Calculated properties

According to r2SCAN with HSE06 band edges, a film of Ta2Ni on ZnS(110) (remark: this method failed its lab check) has a φBn of 0.74 eV and a φBp of 2.62 eV.